According to PBEsol, GeSi6C (P3m1) (+0.5% biaxial strain in the (0001) plane) (remark: without LO-TO splitting) has an ω_max(Γ) of 629 cm⁻¹.